According to LDA, Ba2TaSnO6 [P4/mmm, No. 123] has a volume of 14 Å³/atom.

According to r2SCAN, TaW2Mo3C6 [P3m1, No. 156] has a volume of 11 Å³/atom.